{"formula": "La2InGa", "sg": "Fm-3m", "xc": "PBEsol", "elastic constant C44 [GPa]": 39.50, "Poisson's ratio (Hill average)": 0.309, "longitudinal speed of sound in a polycrystal [km/s]": 3.576, "transverse speed of sound in a polycrystal [km/s]": 1.882, "elastic Debye temperature [K]": 207.1}
{"formula": "La6GaSn2", "sg": "P-62m, #189", "case": "(10-10) facet, thickness t = 14.1 Å", "xc": "r2SCAN", "surface energy [J/m2]": 0.88}
{"formula": "Rb2CuCl2Br2", "sg": "Cmce, #64", "case": "(001) facet, thickness t = 7.1 Å", "xc": "r2SCAN", "mean distance to the nearest neighbour [Å]": 2.606, "distance between the film's outermost nuclei [Å]": 6.545, "shortest distance between two atoms [Å]": 2.224}
{"formula": "BaZnP", "sg": "C2/m, #12", "case": "(100) facet, thickness t = 11.4 Å", "xc": "r2SCAN", "mean distance to the nearest neighbour [Å]": 2.646, "distance between the film's outermost nuclei [Å]": 9.200, "shortest distance between two atoms [Å]": 2.322}
{"formula": "Ba2NiSbO6", "sg": "Fm-3m, #225", "xc": "PBEsol+DMFT", "largest lasting moment of a d shell in the paramagnet [μB]": 0.698, "largest instantaneous moment of a d shell [μB]": 1.407}
{"formula": "2H-tantalum(IV) selenide", "sg": "P63/mmc, #194", "case": "Ge incorporated on the Ta sublattice, 1 out of 8", "xc": "LDA", "remark": "doubtful: the cells may differ in a second way, such as a distortion that only some of them made, so their differences needn't come from the stated change", "density of states within about 0.4 eV of the Fermi level [states/eV per atom]": 0.648}
{"formula": "Fe2GeO5", "sg": "Cmcm", "case": "(010) surface, 9.8 Å film", "xc": "HSE12s", "ionization energy [eV]": 8.26}
{"formula": "Co2Ga2Sn", "sg": "P-3m1, #164", "case": "Si incorporated on the Ga sublattice, with 16.7% silicon", "xc": "HSE06", "density of states within about 0.4 eV of the Fermi level [states/eV per atom]": 0.406}
{"formula": "AuSnSb", "sg": "F-43m, #216", "case": "neutral Sn on the Au site, 24-atom simulation cell", "xc": "r2SCAN+D3(BJ)", "density of states within about 0.4 eV of the Fermi level [states/eV per atom]": 0.338}
{"formula": "Ga4Al2PAs5", "sg": "R3, #146", "xc": "WC", "remark": "doubtful: it includes the strain energy of another functional's geometry", "formation energy [eV/atom]": -0.36}
{"formula": "SnPtS2Te2", "sg": "Imm2, #44", "case": "(010) facet, thickness t = 7.8 Å", "xc": "HSE06", "calculated smallest direct gap [eV]": 0.880}
{"formula": "β-Y2Si2O7", "sg": "C2/m", "case": "Br substituting for O (site 1 of 3), 1 in 21", "xc": "HSE06", "calculated widest gap near the Fermi level [eV]": 4.683, "calculated gap between filled and empty levels [eV]": 0.781, "net spin moment of the cell [μB]": 1, "largest spin moment on one atom [μB]": 0.062}
{"formula": "MgZrRh", "sg": "Pnma, #62", "case": "(010) facet, thickness t = 9.4 Å", "xc": "HSE06", "density of states within about 0.2 eV of the Fermi level [states/eV per atom]": 0.415}
{"formula": "FeInGaO4", "sg": "Imma, #74", "case": "neutral Ga vacancy, 28-atom simulation cell", "xc": "r2SCAN+rVV10", "density of states within about 0.4 eV of the Fermi level [states/eV per atom]": 0.198, "spin polarisation near the Fermi level [%]": -99.08, "net spin moment of the cell [μB]": 19, "largest spin moment on one atom [μB]": 3.949}
{"formula": "Zr2Nb2CN", "sg": "P4mm", "case": "neutral Zr vacancy (next to 1 N), 24-atom cell, from the pure elements", "xc": "BEEF-vdW", "remark": "doubtful: it includes the strain energy of another functional's geometry", "formation energy [eV]": 2.81}
{"formula": "Ru6Pt", "sg": "C2/m, #12", "case": "(100) facet, thickness t = 13.3 Å", "xc": "HSE06", "density of states within about 0.2 eV of the Fermi level [states/eV per atom]": 0.875}